DFT results

formula  space group  system  functional  remark  result
Zr₆WPt  I4/mmm  same cell size and shape as Nb₆WPt  DFT-PBEsol  -  DOS within ~0.2 eV of EF 1.061 states/eV per atom
SrAu5  P6/mmm  on the lattice of SrPt5  PET-OMat-S (machine-learned potential)  without LO-TO splitting  top zone-centre optical mode 223 cm-1
CaIrGaMg  R3m  -  PET-OMAD-S (machine-learned potential)  -  minimum optical phonon frequency ω_min at the Γ point (imaginary modes negative) 97.13 cm-1
HfTi2In3  P-3m1  -  PET-OMat-S (machine-learned potential)  -  single-crystal elastic constant C44 20.60 GPa; ν_VRH 0.407; polycrystalline longitudinal elastic wave velocity vl 3.619 km s⁻¹; vt (polycrystal) 1.432 km s⁻¹; θD from elastic constants 176.6 K
Ir3Sn2Pb  R32  -  DFT-PBEsol  -  minimum optical phonon frequency ω_min at the Γ point (imaginary modes negative) 52.43 cm-1
manganese  R-3m  biaxially strained by +2% in the (0001) plane, cell otherwise fixed  PET-OMAD-S (machine-learned potential)  -  strain-induced change in total energy 16.69 meV atom⁻¹; mean biaxial stress (tension positive) 11.73 GPa
Y₂AuO₂  I4/mmm  -  DFT (LDA)  without LO-TO splitting  top zone-centre optical mode 567 cm-1
Zr₄N₂TeSe  P-6m2  -  TPSS  -  DOS within ~0.2 eV of EF 0.428 states/eV per atom
Rb₂SeBr₄  I4/mmm  -  BLYP  -  computed smallest direct gap 1.712 eV
CaNiF6  R-3  +4.5% uniaxial strain along [1-100], other dimensions held  PET-MAD-S 1.6+D3(BJ) (machine-learned potential)  -  strain-induced change in total energy 3.424 meV atom⁻¹; applied uniaxial stress (σ > 0 for tension) 1.964 GPa
TaRhCo  P6₃/mmc  biaxial ε∥ = +3%, (0001) plane  DFT-r2SCAN  -  minimum optical phonon frequency ω_min at the Γ point (imaginary modes negative) 72.49 cm-1
LuScAs₂O₈  I-4m2  +3% shear, axes [001] and [100]  Hartree-Fock  -  computed smallest direct gap 15.44 eV
Sr₂AlIn₃  Cm  -  optB88-vdW  -  computed VBM–CBM gap 0.0 eV
BaAgP  P6₃/mmc  -  PET-OMAD-S (machine-learned potential)  without LO-TO splitting  top zone-centre optical mode 223 cm-1
PbGe₃O₈  P2/m  -  DFT-r2SCAN  -  directionally averaged hole effective mass (harmonic mean) 2.180 m_e
ZnLaScCd  I-4m2  on the lattice of MgLaScCd  DFT-PBEsol  without LO-TO splitting  top zone-centre optical mode 136 cm-1
BeHg₃S₄  I-42m  -  HISS  -  bulk modulus 74 GPa
Ba₂CaAl₂As₄  C2/m  -  DFT-r2SCAN  -  E_form -1.2 eV per atom
MgPb₂S₂Se  Immm  -  DFT-HSE06  -  computed VBM–CBM gap 1.0 eV
TaRhNiAu  I-4m2  -  optB88-vdW  -  minimum optical phonon frequency ω_min at the Γ point (imaginary modes negative) 92.92 cm-1
hafnium nitride iodide  P4/nmm  same cell size and shape as ThNI  TASK  -  computed smallest direct gap 1.762 eV
MgCd2ZnSO3  Pm  -  rMS-RPBEl  doubtful: it includes the strain energy of another functional's geometry  E_form -1.2 eV per atom
LaYAgAl  P4mm  -  PET-MAD-S 1.6 (machine-learned potential)  -  single-crystal elastic constant C44 31.09 GPa; ν_VRH 0.308; polycrystalline longitudinal elastic wave velocity vl 3.820 km s⁻¹; vt (polycrystal) 2.013 km s⁻¹; θD from elastic constants 227.6 K
BaCaZnAs2  Cmc21  -  PET-OMat-S (machine-learned potential)  -  bulk modulus 41 GPa